r²SCAN with HSE06 band edges run on MgSeO₄ (Cmcm), substitutional aluminum on the magnesium site (AlMg), assuming phase equilibrium with the bulk decomposition products finished: formation energy E_f of the defect with charge +1 for a Fermi level at the top of the valence band = -1.38 eV, formation energy E_f of the defect with charge -1 for a Fermi level at the top of the valence band = 7.05 eV
r²SCAN with HSE06 band edges run on Sr₃O₅C (I4/mcm), substitutional chlorine on the oxygen site (ClO), Wyckoff position 16l (0.12, 0.62, 0.33) finished: ZPL (h⁺ capture at q = 0) = 4.42 eV, structural relaxation energy after a defect of charge 0 captures a hole = 2.08 eV, ⟨ħω⟩ (h⁺ capture, initial q = 0) = 94 meV, Huang–Rhys factor (lower bound) for hole capture in the 0 charge state = 22.0, classical activation barrier to radiationless hole capture at a centre of charge 0 = 0.66 eV, PL peak position for radiative hole capture by the 0 charge state = 2.34 eV
r²SCAN+rVV10 with HSE06 band edges run on RhGeTe₃ (R-3), tellurium vacancy defect (VTe) finished: trap level Et − Ev (0/-1) = 0.55 eV, trap depth Ec − Et (0/-1) = 0.05 eV
r²SCAN+rVV10 run on CaY2Te2Se2 (P2/m), (10-1) surface, ending in half a plane of YSe2 over Te finished: energy of filled surface states above the top of the valence band = 0.49 eV, scalar surface stress ½ Tr f (positive if tensile) = 0.7 N/m
DFT-r2SCAN run on monoclinic Ga₂O₃, calcium-carbon pair (CaGa–CO) finished: metastable trap level Et − Ev (0/-1) = 3.11 eV, metastable trap level Et − Ev (-1/-2) = 2.38 eV
r²SCAN+rVV10 with HSE06 band edges run on Ag₂BaGeSe₄ (I222), substitutional chromium on the germanium site (CrGe), at the chemical potential limit most favorable to the defect finished: formation energy E_f of the defect with charge 0 for a Fermi level at the top of the valence band = 0.85 eV, formation energy E_f of the defect with charge -1 for a Fermi level at the top of the valence band = 1.00 eV, formation energy E_f of the defect with charge -2 for a Fermi level at the top of the valence band = 1.85 eV, formation energy E_f of the defect with charge -3 for a Fermi level at the top of the valence band = 3.10 eV
DFT-r2SCAN run on Nb₂O₃ (C2/c), (110) slab, top layer O, then O and Nb finished: displacement of surface oxygen atoms away from the middle of the slab = -0.05 Å
r²SCAN+rVV10 run on LaCa₂N₂ (R-3m) finished: theoretical VBM–CBM gap = 0.00 eV
DFT-HSE06 run on ZnCdTe₂ (I-42d), tellurium vacancy defect (VTe) finished: trap level Et − Ev (+2/0) = 0.86 eV, trap depth Ec − Et (+2/0) = 1.02 eV, trap level Et − Ev (0/-2) = 1.77 eV, trap depth Ec − Et (0/-2) = 0.11 eV
r²SCAN+rVV10 run on PtTeSe (P-3m1), chemically disordered alloy finished: average volume per atom = 23.2 A^3/atom
DFT-r2SCAN run on CuYSi (P6₃/mmc), (0001) slab, top layer CuSi, then Y finished: vacuum work function = 5.07 eV
r²SCAN with HSE06 band edges run on Hf₂ON₂ (I4/mmm), hydrogen interstitial (Hᵢ), at the chemical potential limit most favorable to the defect finished: formation energy E_f of the defect with charge +1 for a Fermi level at the top of the valence band = -0.37 eV, formation energy E_f of the defect with charge -1 for a Fermi level at the top of the valence band = 4.25 eV